First-principles data

Task: estimate the rev-vdW-DF2 result for the neutral point defect P(Pt) (11-fold site) in Pt5CdP (space group #123) (28-site supercell).
Answer: density of states within about 0.4 eV of the Fermi level 0.336 states/eV per atom